DFT results

At the r2SCAN level, AlP (F-43m) (under (111)[11-2] shear, all other stress components relaxed) shows a d(Al–P) of the most stretched bond at shear strain γ = 17.5% of 2.388 Å, a d(Al–P) of the most stretched bond at shear strain γ = 21% of 2.395 Å, a d(Al–P) of the most stretched bond at shear strain γ = 24.5% of 2.402 Å, a d(Al–P) of the most stretched bond at shear strain γ = 28% of 2.411 Å, a d(Al–P) of the most stretched bond at shear strain γ = 31.5% of 2.420 Å and a d(Al–P) of the most stretched bond at shear strain γ = 35% of 2.430 Å.